According to HSE, a S-vacancy complex in Si (most favourable atomic arrangement for each defect charge) has a relaxation volume (charge -1, Fermi level at the valence band top) of -19.1 Å³, a relaxation volume (charge -1, Fermi level at the conduction band bottom) of -16.3 Å³, a slope of the formation energy with tensile biaxial strain in the (001) plane (charge -1, Fermi level at the valence band top, minimum over orientations) of 119 meV/%, a slope of the formation energy with tensile biaxial strain in the (001) plane (charge -1, Fermi level at the valence band top, maximum over orientations) of 204 meV/%, a slope of the formation energy with tensile strain under uniaxial stress along [110] (charge -1, Fermi level at the valence band top, minimum over orientations) of 19 meV/% and a slope of the formation energy with tensile strain under uniaxial stress along [110] (charge -1, Fermi level at the valence band top, maximum over orientations) of 172 meV/%.
According to DD-r2SCAN, Sn on C's site next to interstitial H in C [Fd-3m] (in its lowest form at each charge) (remark: the pair may not be bound) has a relaxation volume (charge -1, Fermi level at the valence band top) of 21.8 Å³, a relaxation volume (charge -1, Fermi level at the conduction band bottom) of 20.9 Å³, a slope of the formation energy with tensile biaxial strain in the (001) plane (charge -1, Fermi level at the valence band top, minimum over orientations) of -1248 meV/%, a slope of the formation energy with tensile biaxial strain in the (001) plane (charge -1, Fermi level at the valence band top, maximum over orientations) of -927 meV/%, a slope of the formation energy with tensile strain under uniaxial stress along [110] (charge -1, Fermi level at the valence band top, minimum over orientations) of -758 meV/% and a slope of the formation energy with tensile strain under uniaxial stress along [110] (charge -1, Fermi level at the valence band top, maximum over orientations) of -445 meV/%.